Computed values

Compound & Space group & Theory & Result & observed \\
\hline
V₇N₉ & P3̄1m & DFT (r2SCAN) & maximum local magnetic moment 0.52 μ_B; μ_0M_s 0.00 T; magnitude of the spin polarisation of the Fermi-level density of states 0.00 %; energy by which FM order is favored over the best competing order -42 meV per magnetic atom & - \\
NaPuO3 & Pnma & DFT (r2SCAN) & bulk modulus K 94 GPa & - \\
UOs₂SiC & Cmcm & DFT (r2SCAN) & theoretical band gap 0.00 eV & - \\
Cs₂O & I4/m & r2SCAN+rVV10 & mass density 4.17 g/cm^3; energy relative to competing phases 64 meV per atom; cohesive energy per atom 2.60 eV atom⁻¹ & Cs2O (R-3m): cohesive energy = 173 kcal/mol (atomization energy per formula unit); Cs2O (hexagonal, R-3m): density = 4.65 g/cm³ (298 K) \\
rock salt TiC & Fm3̄m & DFT (r2SCAN) & mass density 4.91 g/cm^3; energy relative to competing phases -48 meV per atom; cohesive energy per atom 7.13 eV atom⁻¹; electronic density of states at the Fermi level N(EF) 0.12 per eV per atom & density = 4.93 g/cm³ (cubic, 293 K), cohesive energy = 1370 kJ/mol (B1) \\
Sc₂Ni₂In & Immm & DFT (r2SCAN) & mass density 6.25 g/cm^3; energy relative to competing phases 44 meV per atom; cohesive energy per atom 4.45 eV atom⁻¹; electronic density of states at the Fermi level N(EF) 0.63 per eV per atom & - \\
CuNi₄O₅ & Pnnm & r2SCAN+U & bulk modulus K 199 GPa & - \\
Sc2Te2Se & Immm & hybrid DFT (HSE06) & theoretical band gap 0.29 eV & - \\